When an isolated sheet of Bi₂Te₂Se (+3% biaxial strain in its plane) is calculated with MS2 (remark: doubtful), the E_vac − E_CBM is 5.31 eV.
We ran r2SCAN on an isolated sheet of CoCl₂ (cobalt dichloride) and found that its E_vac − E_CBM is 5.35 eV.
We ran PBE0@PBE on an isolated sheet of ordered InTe₀.₅Se₀.₃₇₅S₀.₁₂₅ (remark: doubtful) and found that its E_vac − E_CBM is 3.56 eV.
We ran HSE06@PBE on an isolated sheet of ordered WSe₁.₅Te₀.₅ (-3% uniaxial strain in its plane, at right angles to a shortest lattice vector) (remark: doubtful) and found that its E_vac − E_CBM is 3.35 eV.
We ran BLYP on an isolated sheet of ordered ZrSSe₀.₅Te₀.₅ (+1.5% biaxial strain in its plane) and found that its E_vac − E_CBM is 4.68 eV.
We ran PBE+D3 on an isolated sheet of Bi₂Te₂O (remark: doubtful) and found that its E_vac − E_CBM is 3.96 eV.
We ran PBEsol on an isolated sheet of As₂Se₃ (arsenic(III) selenide) and found that its E_vac − E_CBM is 4.66 eV.
We ran AM05 on an isolated sheet of BiScSeTe₂ (+4.8% uniaxial strain along a shortest lattice vector) and found that its E_vac − E_CBM is 4.76 eV.
We ran HSE06 on a sheet of MoSeTe (remark: doubtful) and found that its E_vac − E_CBM is 3.39 eV.
When an isolated sheet of PtSe₂ (platinum(IV) selenide) (-1.2% uniaxial strain in its plane, at right angles to a shortest lattice vector) is calculated with HSE06 (remark: doubtful: the k-points may have missed a band edge, or a crossing of bands), the E_vac − E_CBM is 4.16 eV.
We ran HSE06@PBE on a sheet of GeS (+1.6% uniaxial strain in its plane, at right angles to a shortest lattice vector, other dimensions held) and found that its E_vac − E_CBM is 3.01 eV.
When an isolated sheet of WCrO₆ is calculated with PBE+U (remark: doubtful), the E_vac − E_CBM is 7.93 eV.